Computed values

DD-RSH-CAM gives an Au interstitial defect in arsenic triselenide (As2Se3) (C2/m) a nearest-neighbor Au-Se distance (charge state +1) of 2.43 Å and a nearest-neighbor Au-Se distance (charge state -1) of 2.47 Å.